DFT results

PET-MAD-S 1.6 (machine-learned potential) gives AsGa<sub>2</sub>N<sub>2</sub>Sb (space group P3m1, no. 156) a lowest optical phonon at the zone centre (negative if imaginary) of 66.81 cm⁻¹.

r²SCAN gives AlB<sub>4</sub>Ga<sub>3</sub>Ta<sub>4</sub> (space group Cm, no. 8) a mean distance from Al to its 9 nearest neighbours of 2.706 Å and a mean distance from Ga to its 9 nearest neighbours of 2.708 Å.

HSE06 gives InN<sub>4</sub>ScY<sub>2</sub> (space group P4mm, no. 99) (biaxial ε<sub>∥</sub> = -1%, (001) plane) a theoretical band gap of 1.44 eV.

PBEsol gives HfRuSn (space group F-43m, no. 216) a theoretical band gap of 0.00 eV.

PET-OMat-S (machine-learned potential) predicts that Al<sub>2</sub>O<sub>4</sub>Sr (space group C2, no. 5) (biaxial ε<sub>∥</sub> = +0.75%, (010) plane) has an energy relative to the unstrained cell of 0.704 meV/atom and a mean in-plane stress, positive in tension of 1.056 GPa.

vdW-DF-cx predicts that AgCu2SbTe4 (space group I-42m) (+1.5% biaxial strain in the (110) plane, other dimensions held) has a density of states within about 0.2 eV of the Fermi level of 0.276 states/eV per atom.

PBEsol predicts that Al<sub>4</sub>InP<sub>3</sub>Sb<sub>2</sub> (space group Cm, no. 8) (remark: doubtful) has a mean electronic relative permittivity of 10.62 and a long-wavelength refractive index (mean over directions) of 3.259.

SevenNet-0 (machine-learned potential) predicts that Si<sub>2</sub>TaTi<sub>2</sub> (space group P4/mbm, no. 127) has a volume of 15.4 Å³ per atom.

HSE06 gives LuNbGe4 (space group Amm2) (on the lattice of LuHfGe4) a density of states within about 0.2 eV of the Fermi level of 0.171 states/eV per atom.

PBEsol0 predicts that α-Ge<sub>3</sub>N<sub>4</sub> (uniaxial ε_[11-20] = +2.4%, ε<sub>⊥</sub> = 0) has a theoretical band gap of 4.17 eV.

SevenNet-0 (machine-learned potential) predicts that Pd<sub>5</sub>SiSn (space group P4/mmm, no. 123) has a volume of 16.1 Å³ per atom.

LDA (VWN) gives BaCuInSi<sub>2</sub> (space group I-4m2, no. 119) a density of states within about 0.2 eV of the Fermi level of 0.206 states/eV per atom.

HSE06 predicts that GaNiO<sub>3</sub> (space group P6<sub>3</sub>/mmc, no. 194) (biaxial ε<sub>∥</sub> = +0.5%, (11-20) plane) has a largest spin moment on one atom of 1.000 μB, an energy relative to the unstrained cell of -48.68 meV/atom and a mean in-plane stress, positive in tension of -6.017 GPa.

r²SCAN gives Cl<sub>6</sub>Cs<sub>2</sub>LiLu (space group Fm-3m, no. 225) an energy of formation of -2.43 eV per atom.

r²SCAN gives Fe<sub>5</sub>Pb (space group P-3m1, no. 164) a density of 9.733 g/cm³, a mean distance to the nearest neighbour of 2.470 Å, a lattice constant a of 4.208 Å, a lattice constant c of 5.413 Å and a mean distance from the Pb site to its 14 nearest neighbours of 2.851 Å.

HSE06 gives MnO<sub>6</sub>Sr<sub>2</sub>Te (space group Fm-3m, no. 225) (remark: not the ground state) a density of 5.788 g/cm³, a mean distance to the nearest neighbour of 2.117 Å, a lattice constant a of 8.045 Å and a mean distance from the Sr site to its 12 nearest neighbours of 2.846 Å.

r2SCAN+D3(BJ) gives CdS<sub>4</sub>Zn<sub>3</sub> (space group Amm2, no. 38) (remark: doubtful: it includes the strain energy of another functional's geometry) an energy of formation of -0.96 eV per atom.

LDA predicts that Cd<sub>4</sub>KSb<sub>3</sub> (space group P4/mmm, no. 123) has an energy of formation of -0.11 eV per atom.

HSE06 predicts that SnTa<sub>2</sub> (space group I4/mmm, no. 139) has a volume of 18.9 Å³ per atom.

r2SCAN+D3(BJ) predicts that N<sub>2</sub>OTi<sub>2</sub> (space group Cmc2<sub>1</sub>, no. 36) has a mean electronic relative permittivity of 5.517 and a long-wavelength refractive index (mean over directions) of 2.349.

HSEsol gives YScCu (space group I4mm) a volume of 22.1 Å³ per atom.

HSE06 gives Cd<sub>4</sub>Mg<sub>2</sub>Se<sub>5</sub>Te (space group Cm, no. 8) a theoretical band gap of 1.90 eV.

HSE06+BSE gives RbZn2BO3Cl2 (space group R32) (at 1.5 GPa) a binding energy of the lowest direct exciton of 1.040 eV, an energy of the lowest bright exciton of 5.031 eV and a refractive index at 589 nm with excitons of 1.691.

r2SCANh gives Sn<sub>2</sub>Te<sub>5</sub> (space group C2/m, no. 12) a theoretical band gap of 1.07 eV.